Q: What does HISS give for Rh3Ni3Ru2Al8 (P4/mmm) (+0.5% biaxial strain in the (001) plane)?
A: The electronic density of states near the Fermi level (within about 0.4 eV) is 0.214 states/eV per atom, the ΔE vs. the undeformed cell is 0.793 meV/atom and the mean in-plane stress (negative in compression) is 1.955 GPa.

Q: What does HSE give for triclinic TiVMn<sub>2</sub>S<sub>8</sub> (P-1, no. 2) (P-1-ordered, unlike-pair fraction 33%)?
A: The electronic density of states near the Fermi level (within about 0.4 eV) is 0.081 states/eV per atom, the spin polarisation in the vicinity of the Fermi level is 72.09 % and the max. atomic spin moment m<sub>s</sub> is 3.376 μ_B.